First-principles data

SrNiSiN (space group P4/nmm) by PBEsol → lowest optical phonon frequency at Γ (imaginary shown as negative) 109.4 1/cm
Mo3Ta4 (space group R3m) by EAM (force field) → lowest optical phonon frequency at Γ (imaginary shown as negative) 104.0 1/cm
CsClF (space group I4/mmm) by PET-MAD-S 1.6+D3(BJ) (machine-learned potential) → lowest optical phonon frequency at Γ (imaginary shown as negative) 36.27 1/cm
Zr2Hf2CN (space group Cmmm) by PBEsol → lowest optical phonon frequency at Γ (imaginary shown as negative) 50.96 1/cm
AuRu2Y3 (space group P4/mmm) by SevenNet-l3i5 (machine-learned potential) → lowest optical phonon frequency at Γ (imaginary shown as negative) 52.04 1/cm
Zr8Si (space group I4/mmm) by PBEsol → lowest optical phonon frequency at Γ (imaginary shown as negative) 78.26 1/cm
CdFrI3 (space group C2/m) by PET-MAD-S 1.6 (machine-learned potential) → lowest optical phonon frequency at Γ (imaginary shown as negative) 19.69 1/cm
LuLiS2 (space group I41/amd) by PBEsol → lowest optical phonon frequency at Γ (imaginary shown as negative) 77.02 1/cm
TiSc4N4 (space group I4/m) by PBEsol → lowest optical phonon frequency at Γ (imaginary shown as negative) 244.8 1/cm
SnTiS3Se (space group Imm2) by PET-OMat-S (machine-learned potential) → lowest optical phonon frequency at Γ (imaginary shown as negative) -83.12 1/cm
CoZrSi (space group P21/m) by PBEsol → lowest optical phonon frequency at Γ (imaginary shown as negative) 101.5 1/cm
Sc4C2F (space group R-3m) by PBEsol → lowest optical phonon frequency at Γ (imaginary shown as negative) 50.98 1/cm
Co2Ge3 (space group C2/c) by PBEsol → lowest optical phonon frequency at Γ (imaginary shown as negative) 76.69 1/cm
Co6Nb6Ta (space group R-3m) by PBEsol → lowest optical phonon frequency at Γ (imaginary shown as negative) 84.40 1/cm
ZnNi5Pt6 (space group Immm) by PBEsol → lowest optical phonon frequency at Γ (imaginary shown as negative) 80.75 1/cm
La2Rh2In3 (space group C2/m) by PBEsol → lowest optical phonon frequency at Γ (imaginary shown as negative) 65.94 1/cm
Cu3Ag7 (space group P4/mmm) by EAM (force field) → lowest optical phonon frequency at Γ (imaginary shown as negative) 39.25 1/cm
CaPS3 (space group C2/m) by LDA → lowest optical phonon frequency at Γ (imaginary shown as negative) -53.53 1/cm
SrPdAl3 (space group I4mm) by MACE-MPA-0 (machine-learned potential) → lowest optical phonon frequency at Γ (imaginary shown as negative) 101.4 1/cm
FrAsH (space group C2/m) by PBEsol → lowest optical phonon frequency at Γ (imaginary shown as negative) 37.57 1/cm
IrRuSrSi2 (space group I-4m2) by MACE-MPA-0 (machine-learned potential) → lowest optical phonon frequency at Γ (imaginary shown as negative) 114.3 1/cm
Ga2IrTi5 (space group I4/mmm) by PBEsol → lowest optical phonon frequency at Γ (imaginary shown as negative) 116.5 1/cm
Al6NiFe5 (space group Cmmm) by PBEsol → lowest optical phonon frequency at Γ (imaginary shown as negative) 130.2 1/cm
RuBiAs (space group P21/c) by PBEsol → lowest optical phonon frequency at Γ (imaginary shown as negative) 54.55 1/cm
Al3MnSc3Si2 (space group P-62m) by PBEsol (remark: not the ground state) → lowest optical phonon frequency at Γ (imaginary shown as negative) 120.8 1/cm
WNi2 (space group P6/mmm) by AM05 → lowest optical phonon frequency at Γ (imaginary shown as negative) 75.55 1/cm
CuRh3Sc4 (space group P4/mmm) by SevenNet-l3i5 (machine-learned potential) → lowest optical phonon frequency at Γ (imaginary shown as negative) 55.03 1/cm
Al8Nb3 (space group C2/m) by PET-OMAD-S (machine-learned potential) → lowest optical phonon frequency at Γ (imaginary shown as negative) 130.0 1/cm
GdNiAl (space group P-62m) by PBEsol → lowest optical phonon frequency at Γ (imaginary shown as negative) 93.42 1/cm
ZnHg2STe2 (space group I-4m2) by PBEsol → lowest optical phonon frequency at Γ (imaginary shown as negative) 26.45 1/cm
Y4CS3 (space group I4/mmm) by PET-OMat-S (machine-learned potential) → lowest optical phonon frequency at Γ (imaginary shown as negative) 89.70 1/cm
CdZn4Se4Te (space group Imm2) by MACE-MPA-0+D3(BJ) (machine-learned potential) → lowest optical phonon frequency at Γ (imaginary shown as negative) 24.71 1/cm